Calculated properties

A sheet of HgI2 (I41/amd) (1 layer) was studied in r2SCAN+D3(BJ), where its average electron effective mass equals 0.45 m₀.
Within GAM, AuO12Y7 (C2/c, #15) (two widely spaced dopants) is found to have a net μ_spin per cell of 4 μB and a maximum local spin moment of 0.778 μB.
Within PBEsol+SOC, CsCl-type CuGd is found to have a magnetization M of 3.56 μ_B/atom.
The (11-20) surface plane of NiAl (nickel monoaluminide) (P3m1, #156) (8.2-Å-thick slab) was studied in r²SCAN, where its DOS within ~0.2 eV of E_F equals 0.704 states/eV per atom.